Simulation summary

1. polar orthorhombic (Pca21) Hf0.5Zr0.5O2 with Sr on 3.12% of the cation sites and compensating vacancies on 1.56% of the O sites, lattice-matched to the polar phase's (001) plane under -1% biaxial strain, own minimum-energy orientation, cation disorder from a single Zr16Hf15SrO63 SQS: r²SCAN+rVV10 effective coordination number of Sr 6.3, average length of bonds to Sr 2.432 Å, effective coordination number of Hf 6.7, average length of bonds to Hf 2.121 Å, effective coordination number of Zr 6.6, average length of bonds to Zr 2.136 Å
2. 0°-aligned MgBr2-on-GaSe heterobilayer in the AbbA CaB registry, site order bottom to top, uppercase = anion, coherently strained layers: LDA (remark: not checked against measurements) total energy with respect to AbbA BcA stacking 1.76 meV per unit cell, vertical distance between the nearest atomic planes of adjacent layers 3.158 Å, potential step (top vacuum minus bottom vacuum) 143.8 mV, interlayer shear mode (SM) frequency for rigid layers 13.9 cm⁻¹, layer-breathing phonon frequency with the layers treated as rigid 27.4 cm⁻¹
3. silicon–oxygen bond rupture by the combined action of HF and H3PO4 in water for the Si(OSiH3)(CH3)2–OSiH3 cluster representing a low-k organosilicate, associative mechanism, 3 additional explicit waters, preformed etchant complex at 1 mol/L: ωB97M-V/SMD//B3LYP-D4 (remark: this method missed its lab check) gas-phase ΔEel part of the activation Gibbs energy at 25 °C -22.3 kJ/mol, implicit-solvent correction to the activation free energy at 25 °C 35.4 kJ/mol, vibrational zero-point term in the activation Gibbs energy at T = 25 °C 10.7 kJ/mol, thermal enthalpy term ΔH‡_therm of the Gibbs energy of activation at 25 °C -2.1 kJ/mol, −TΔS‡ at 25 °C 62.0 kJ/mol
4. MgO (magnesium oxide), complex formed by N replacing O and N replacing O, most favourable atomic arrangement for each defect charge: DD-r²SCAN (remark: the supercell may bias an open shell's anisotropy; not checked against measurements) lowest eigenvalue of the elastic dipole tensor in charge state +3, with the Fermi level at the VBM (positive for lattice expansion) 21.4 eV, elastic dipole tensor, middle principal component, q = +3, EF at VBM, positive if the defect expands the lattice 22.1 eV, P_max(q = +3, EF = E_VBM), largest eigenvalue of the elastic dipole tensor (positive = expansion) 28.8 eV
5. amorphous Ga-Zn oxide (Ga:Zn = 1:1), O atom (bonded to 1 Ga and 3 Zn; 3.04 Å from the defect) at an O vacancy (charge 0; the missing O was bonded to 1 Ga and 2 Zn; nearest metals Ga at 1.5 Å, Zn at 1.6 Å, Zn at 1.7 Å, Zn at 3.5 Å and Zn at 3.6 Å): LAK on r²SCAN geometries (remark: such values missed their lab check; a learned potential made the glass) ¹⁷O QCC (C_Q) -2.47 MHz
6. reaction SiHCl3* → SiCl3* + H* on Si-terminated MnP-type RhSi(011) (axes b < a < c) precovered with 10.1 F per nm², surface cell area 1.58 nm²: rev-vdW-DF2 (remark: this method missed its lab check on clean surfaces' barriers; the layer has a lower arrangement that the search missed; the surface itself rearranges; counts from the reactant's rearranged layer; the top may be too high, as its layer is in a higher form than the reactant's; may include a further rebuilding of the surface; any barrier to entering the layer is left out) transition-state energy referenced to the vapour-phase reactant 0.25 eV
7. gaseous PtBr(CO), name: bromo(carbonyl)platinum: binary-encounter-Bethe (BEB) theory on G0W0 levels//ωB97X-D3(BJ) (remark: not checked against measurements) total ionization cross section at an incident electron energy of 10 eV 0.0913 Å², total ionization cross section at an incident electron energy of 12 eV 1.00 Å², total ionization cross section at an incident electron energy of 15 eV 3.09 Å², total ionization cross section at an incident electron energy of 20 eV 6.07 Å², total ionization cross section at an incident electron energy of 30 eV 10.1 Å², total ionization cross section at an incident electron energy of 50 eV 13.2 Å²
8. amorphous In-Ga-Zn oxide (In:Ga:Zn = 1:3:6), O atom (bonded to 1 In, 1 Ga and 1 Zn at 1.83 to 2.06 Å), defect-free, quenched sample 5: r²SCAN with semicore states (remark: such values missed their lab check; a learned potential made the glass) ¹⁷O QCC (C_Q) 3.39 MHz
9. a-In–Ga–Zn–O with cation ratio In:Ga:Zn = 3:1:1, O atom (bonded to 3 In at 2.06 to 2.14 Å), pristine, quenched model 6: LAK on r²SCAN geometries (remark: such values missed their lab check; a learned potential made the glass; the sign means little, as η is near 1) ¹⁷O QCC (C_Q) -3.42 MHz
10. anatase TiO2 (I41/amd) with H on 3.12% of the O sites (1.8×10²¹ cm⁻³), periodic array of neutral dopants, at the undoped r2SCAN lattice, no spin-orbit coupling: HSE06 on r²SCAN geometries (remark: this method missed its lab check) calculated band gap change of the undoped host at the same electron concentration in a jellium background -0.060 eV, electron effective mass from the plasma frequency (undoped host in jellium, same n) 0.952 m₀, intraband plasma frequency of the pure host at equal electron doping with a homogeneous neutralizing background 1.63 eV
11. hydroxylated monoclinic ZrO2(-111), with 4.5 bridging OH per nm², after adsorbing 0.8 HCl per nm², removal of one surface atom as H2O(g), 1.33 nm² cell: rev-vdW-DF2//r²SCAN+rVV10 (remark: not checked against measurements; a rebuilt layer, which a real surface needn't reach; an upper bound) lowest-energy removal cost among the sites examined, any ligands taken off the surface 1.19 eV
12. reaction HCOOH* → HCO* + OH* on Ru(0001) precovered with 2.9 tmm per nm², 1.02 nm² cell, tmm: trimethylenemethane: harmonic transition-state theory on rev-vdW-DF2 (remark: this method missed its lab check on clean surfaces' barriers; any barrier to entering the layer is left out) log₁₀ of the reaction probability per gas-surface collision at 300 °C, without blocking by the layer -1.9
13. decomposition of surface-bound Al(CH3)3 to surface-bound Al(CH3)2 and CH3 on aluminum-terminated NiAl(100): rev-vdW-DF2 (remark: this method missed its lab check; it probably has a faster way to split; an earlier saddle may be higher) activation energy (Ea) relative to the adsorbed reactant state 0.01 eV, transition-state energy referenced to the vapour-phase reactant -1.48 eV
14. monoclinic hafnium oxide (space group P21/c, monoclinic), complex formed by a F interstitial and Ca replacing Hf, total magnetic moment 0 μB for q = -1 and 1 μB for q = -2: HSE06 (remark: the same atoms are lower as another defect; a lower electronic state was found; it has rearranged away from the named sites; one charge is never the lowest (negative U); such values missed their lab check) Franck–Condon relaxation energy in charge state -1 after a vertical transition from charge state -2 2.79 eV, Huang–Rhys factor in charge state -1, starting from the geometry of charge state -2 50, effective phonon energy ħΩ in charge state -1, along the -1/-2 configuration coordinate 54 meV, effective phonon energy ħΩ in charge state -2, along the -1/-2 configuration coordinate 34 meV
15. OsAl (space group Pm-3m, cubic), vacancy-assisted K migration, replacing aluminum, with an aluminum-site vacancy as its partner: r²SCAN QTAIM (Bader) net atomic charge of K at the saddle point 0.46 e, magnetic moment of K at the transition state 0 μ_B, relaxation volume at the saddle point 16.7 Å³, d_min(K-Al) at the TS 2.41 Å, d_min(K-Os) at the TS 2.76 Å
16. stibnite Sb2S3 (space group Pnma), interstitial Ni: r²SCAN+rVV10 with HSE06 band edges (remark: a lower state may be missing; less sure for a partly filled d or f shell) (0/1+) defect level above the top of the valence band 0.94 eV, (0/1+) defect level below the bottom of the conduction band 0.89 eV, (2−/0) defect level above the top of the valence band 1.28 eV, (2−/0) defect level below the bottom of the conduction band 0.54 eV
17. bare Au(111), ordered monolayer of the carboxylic acid C12H25NO2 (R-COOH → RCOO* + ½ H2, R = 11-aminoundecyl): r²SCAN+rVV10 on rev-vdW-DF2 geometries (remark: this kind of calculation missed its lab check; without the herringbone reconstruction) most stable coverage by energy per molecule (among 3.92, 4.58 and 5.49) 5.49 molecules/nm²
18. HfZrO4 (space group Pc), Ti on Hf's site next to Y on Zr's site, polar orthorhombic phase, Hf and Zr in alternate (001) planes, charge 0, spin 1/2, about C1 symmetry, nucleus: Zr with 7 O at 1.98 to 2.29 Å, 3.15 Å from the atom with the most spin: r²SCAN on HSE06 geometries (remark: not checked against measurements; a lower, rearranged state exists) quadrupole interaction constant eQV_zz/h for zirconium-91 -37.8 MHz
19. monoclinic HfO2(001) film on an amorphous SiO2 substrate, Hf atom (bonded to 5 O at 1.97 to 2.20 Å; 2.0 Å from the defect's centre; 1.8 Å into the monoclinic HfO2 from the interface) at an O vacancy (charge -2; 3.5 Å into the monoclinic HfO2 from the interface) in a stack: PBEsol ΔSCF on HSE06 geometries (remark: atoms' shifts narrowly missed their lab check; one small model of the interface; the frozen core made Hf's shifts 21% too large in test molecules) Hf 4f core-level shift relative to the mean binding energy inside the defect-free monoclinic HfO2 -2.21 eV, Hf 4f core-level shift in the initial-state approximation, referenced to the average over interior sites of defect-free m-HfO2 -1.59 eV, final-state relaxation contribution to the Hf 4f BE shift relative to the average for atoms inside pristine monoclinic HfO2 -0.62 eV
20. gas-phase dissociative ionization e⁻ + Sc(vinyl)3 → Sc(vinyl)2⁺ + C2H3 + 2 e⁻: PBE0-D3(BJ)//ωB97X-D3(BJ) (remark: not checked against measurements) thermochemical threshold Eth(0 K) 8.97 eV
21. Ta2AlC (space group P63/mmc, hexagonal), Be replacing Al: r²SCAN (remark: not checked against measurements) Be impurity formation energy, referenced to bulk Be and bulk Al 1.07 eV
22. antipolar orthorhombic (Pbca) HfO2 with Gd on 6.25% of the cation sites and compensating vacancies on 1.56% of the O sites, clamped to the polar phase's (001) plane at +3% biaxial strain, in its own lowest orientation, one quasi-random Hf30Gd2O63 cell: LDA (remark: not checked against measurements) pseudocubic lattice parameter, shortest axis 4.861 Å, length of the middle pseudocubic axis 5.145 Å, longest pseudocubic lattice parameter 5.355 Å
23. dissociation of adsorbed H2O2 into adsorbed OOH and H on PF3-precovered Rh(111) (3.0 PF3 per nm²), surface cell area 1.01 nm²: optB88-vdW//rev-vdW-DF2 (remark: the same calculation in rev-vdW-DF2 missed its lab check on clean surfaces' barriers; an adsorbed state may be short-lived; only an estimate, as no saddle converged; further bonds break past the saddle) activation barrier for the back reaction starting from separately adsorbed products 0.69 eV
24. a-In–Ga–Zn–O with cation ratio In:Ga:Zn = 3:2:1, O atom (neighbours Ga at 1.84 Å (which has 4 O), Zn at 1.91 Å (4 O), Zn at 1.92 Å (5 O)), sample 4, generated by quenching, no defect introduced, smeared by 1 eV, energy axis anchored to the peak position measured for ZnO: r²SCAN with a full core hole (remark: not checked against measurements; a learned potential made the glass) O K-edge absorption cross section at the 1st of 3 peaks 1.07 Mb, peak absorption cross section at the oxygen K edge (2nd peak out of 3) 0.91 Mb, maximum cross-section of the 3rd of 3 peaks in the O K-edge absorption spectrum 0.50 Mb